formula & case & functional & remark & result \\
\hline
methylated amorphous SiO$_2$ with 2.8 Si-CH$_3$/nm² and 1.4 OH/nm² (model of SiOCH) & tris(dimethylamino)(methyl)silane adsorbed, simulation cell cross-section 1.45 nm² & r2SCAN+rVV10 & one patch of a glass that a learned potential made; the slab may have a lower form & change in the cell's dipole moment on adsorption (positive if its positive end points outward) 0.34 e Å; zero-point correction to the adsorption energy 0.05 eV; harmonic entropy of adsorption (250 °C, 1 bar) -200 J/(mol K) \\
Si(100)-(2×1) with H-Si-Si-H surface dimers (one H per dimer atom) & tricarbonyl(2,3-dimethylbutadiene)ruthenium adsorbed, simulation cell cross-section 1.18 nm² & r2SCAN+rVV10 & - & change in the cell's dipole moment on adsorption (positive if its positive end points outward) 0.18 e Å; zero-point correction to the adsorption energy 0.01 eV; harmonic entropy of adsorption (250 °C, 1 bar) -190 J/(mol K) \\
bare Cu(100) surface & butanethiol adsorbed, simulation cell cross-section 1.01 nm² & r2SCAN+rVV10 & - & change in the cell's dipole moment on adsorption (positive if its positive end points outward) 0.56 e Å; change in work function on adsorption -1.02 eV; zero-point correction to the adsorption energy -0.01 eV; harmonic entropy of adsorption (250 °C, 1 bar) -175 J/(mol K) \\
amorphous Si$_3$N$_4$, surface groups: 4.3 NH$_2$/nm² + 4.3 NH/nm² & H2O adsorbed on a full inhibitor layer of benzenethiol (bound by PhSH + NH2* → C6H5S* + NH3; 3.4 per nm²), simulation cell cross-section 1.16 nm² & r2SCAN+rVV10 & one patch of a glass that a learned potential made; the slab has a lower form & change in the cell's dipole moment on adsorption (positive if its positive end points outward) 0.07 e Å; zero-point correction to the adsorption energy 0.09 eV; harmonic entropy of adsorption (250 °C, 1 bar) -146 J/(mol K) \\
pristine (100) surface of TiN & hexafluoroacetylacetone (enol) adsorbed, simulation cell cross-section 1.16 nm² & r2SCAN+rVV10 & - & change in the cell's dipole moment on adsorption (positive if its positive end points outward) -0.86 e Å; change in work function on adsorption 1.30 eV; zero-point correction to the adsorption energy -0.02 eV; harmonic entropy of adsorption (250 °C, 1 bar) -217 J/(mol K) \\
amorphous Al2O3 with 7.2 OH per nm² & RuO4 adsorbed, 1.11 nm² cell & r2SCAN+rVV10 & includes a surface proton's move; one patch of a glass that a learned potential made; the slab has a lower form & change in the cell's dipole moment on adsorption (positive if its positive end points outward) -0.10 e Å; zero-point correction to the adsorption energy 0.04 eV; harmonic entropy of adsorption (250 °C, 1 bar) -151 J/(mol K) \\
Ru(0001) precovered with one monolayer of H in threefold fcc hollows & butanethiol adsorbed, simulation cell cross-section 1.01 nm² & r2SCAN+rVV10 & - & change in the cell's dipole moment on adsorption (positive if its positive end points outward) 0.29 e Å; change in work function on adsorption -0.51 eV; zero-point correction to the adsorption energy 0.01 eV; harmonic entropy of adsorption (250 °C, 1 bar) -167 J/(mol K) \\
bare W(110) surface & HfCl4 adsorbed, simulation cell cross-section 1.13 nm² & r2SCAN+rVV10 & - & change in the cell's dipole moment on adsorption (positive if its positive end points outward) -0.13 e Å; change in work function on adsorption 0.20 eV; zero-point correction to the adsorption energy 0.02 eV; harmonic entropy of adsorption (250 °C, 1 bar) -182 J/(mol K) \\
bare Mo(110) surface & butyl(dimethylamino)dimethylsilane adsorbed, simulation cell cross-section 1.12 nm² & r2SCAN+rVV10 & crowded by its periodic images & change in the cell's dipole moment on adsorption (positive if its positive end points outward) 0.90 e Å; change in work function on adsorption -1.48 eV; zero-point correction to the adsorption energy -0.04 eV; harmonic entropy of adsorption (250 °C, 1 bar) -230 J/(mol K) \\
bare Pt(111) surface & butanethiol adsorbed, simulation cell cross-section 1.07 nm² & r2SCAN+rVV10 & its electronic state is in doubt & change in the cell's dipole moment on adsorption (positive if its positive end points outward) 0.73 e Å; change in work function on adsorption -1.24 eV; zero-point correction to the adsorption energy 0.01 eV; harmonic entropy of adsorption (250 °C, 1 bar) -188 J/(mol K) \\
OH-terminated amorphous Ta$_2$O$_5$ (4.7 OH nm⁻²) & H2O adsorbed on a full inhibitor layer of butylphosphonic acid (bound by BuPO3H2 + OH* → PC4H10O3* + H2O; 4.7 per nm²), simulation cell cross-section 1.27 nm² & r2SCAN+rVV10 & one patch of a glass that a learned potential made; the reference surface relaxed to a lower form; the slab has a lower form & change in the cell's dipole moment on adsorption (positive if its positive end points outward) -0.17 e Å; zero-point correction to the adsorption energy 0.09 eV; harmonic entropy of adsorption (250 °C, 1 bar) -141 J/(mol K) \\
Cu native-oxide surrogate, Cu$_2$O(100) with 5.6 bridging OH per square nanometer & butanethiol adsorbed, simulation cell cross-section 1.43 nm² & r2SCAN+rVV10 & - & change in the cell's dipole moment on adsorption (positive if its positive end points outward) -0.02 e Å; zero-point correction to the adsorption energy 0.03 eV; harmonic entropy of adsorption (250 °C, 1 bar) -175 J/(mol K) \\
wurtzite CoO(0001) with 5.7 bridging OH per nm² (a model of cobalt's native oxide) & H2O adsorbed on a full inhibitor layer of acetylacetone (enol) (bound by Hacac + OH* → C5H7O2* + H2O; 2.8 per nm²), 1.40 nm² cell & r2SCAN+rVV10 & includes a rearrangement of the surface & change in the cell's dipole moment on adsorption (positive if its positive end points outward) -0.15 e Å; zero-point correction to the adsorption energy 0.11 eV; harmonic entropy of adsorption (250 °C, 1 bar) -166 J/(mol K) \\
bare Co(0001) surface & TiCl4 adsorbed, simulation cell cross-section 0.84 nm² & r2SCAN+rVV10 & - & change in the cell's dipole moment on adsorption (positive if its positive end points outward) 0.09 e Å; change in work function on adsorption -0.19 eV; zero-point correction to the adsorption energy 0.00 eV; harmonic entropy of adsorption (250 °C, 1 bar) -172 J/(mol K) \\